DFT results

bcc In, (111) facet, 8.6 Å thin film by DFT (PBEsol) (remark: doubtful) -> N(E) within ~0.2 eV of E_F 0.381 states/eV per atom
ScYN2 in P4/mmm, (110) surface, 4.7 Å film by DFT (PBE) -> IP 2.84 eV